| formula | symmetry | functional | bulk modulus B [GPa] |
|---|---|---|---|
| Cd4SSe2Te | I-42m | PET-OMAD-S (machine-learned potential) | 49 |
| CaScSe2 | P4/mmm | MACE-MPA-0 (machine-learned potential) | 59 |
| MgS3Zn2 | Cmc21 | MACE-MPA-0 (machine-learned potential) | 65 |
| CdKRbSn | Amm2 | SOGGA | 15 |
| Hf4Te3Se | C2 | PET-OMat-S (machine-learned potential) | 114 |
| Y3CuPd3Ga4 | Imm2 | PET-MAD-S 1.6 (machine-learned potential) | 98 |
| Hf2RhRu | P4/mmm | PBEsol | 204 |
| SSb2SeTe | C2/m | MACE-MPA-0+D3(BJ) (machine-learned potential) | 28 |